Compound & Space group & Case & Theory & Remark & Result \\
\hline
SiTe & Cmc21 & -2% biaxial strain in the (010) plane & PET-OMAD-S+D3(BJ) (machine-learned potential) & doubtful: it relaxed to a cell whose proportions differ from the given one's by over 8%; without LO-TO splitting & highest-frequency Γ mode without LO–TO splitting 533 cm⁻¹ \\
PbCd5Te2S4 & P1 & - & PBEsol & - & calculated band-gap energy 1.18 eV \\
Cd2Hg3ZnS6 & Cm & - & HSE06 & - & cell volume per atom 24.7 Å³/atom \\
Ti2Rh2CoNi3 & Fmmm & - & MACE-MPA-0 (machine-learned potential) & - & transverse elastic wave velocity in the polycrystal 3.532 km s⁻¹; Debye temperature from elastic wave velocities 500.5 K \\
Hg2SnSiP4 & I-4 & - & PBEsol+D3 & - & CBM effective mass 0.06 m₀ \\
CdPbSe2 & Pmc21 & - & HSE06 & without LO-TO splitting & highest-frequency Γ mode without LO–TO splitting 189 cm⁻¹ \\
Hg4Se3Te & R3m & - & LDA & - & calculated band-gap energy 0.00 eV \\
InGa3Te3Se & P3m1 & - & rVV10 & - & lowest Γ-point phonon frequency excluding acoustic modes (imaginary reported as negative) 16.52 cm⁻¹ \\
Ru2O3 & C2/c & - & SevenNet-l3i5 (machine-learned potential) & - & cell volume per atom 10.5 Å³/atom \\
NaScAs2O7 & C2 & - & PBEsol & - & calculated band-gap energy 3.76 eV \\
TiMn2Si & Fm-3m & - & r2SCAN+rVV10 & doubtful & calculated band-gap energy 0.00 eV \\
ZnInGaZrN4 & Pm & - & r²SCAN & - & CBM effective mass 0.22 m₀ \\